Calculated properties

Compound & Symmetry & System & Theory & Remark & Result \\
\hline
Ta3Nb & Fm-3m & - & r2SCAN+rVV10 & - & density 14.75 g/cm³; energy above competing phases 9 meV/atom; cohesive energy 7.95 eV/atom; states at Fermi level 1.26 per eV per atom \\
UAl26B54 & P6/mmm & no spin & DFT-r2SCAN & - & density 3.60 g/cm³; cohesive energy 5.38 eV/atom; states at Fermi level 0.199 per eV per atom \\
(112)-oriented tetragonal Ba$_{2}$Pd$_{3}$PtTl$_{2}$In$_{2}$ surface & P-4m2 & - & RPBE & on (112), C next to Pt, O to Ba and In & barrier to splitting gaseous CO2 in RPBE 0.58 eV; barrier to splitting adsorbed CO2 in RPBE 1.14 eV; transition-state energy for splitting CO2 in RPBE 0.58 eV \\
defect pyrochlore Pb$_{4}$Ru$_{4}$O$_{13}$ & - & - & DFT-r2SCAN & - & volume 13.0 Å³ per atom \\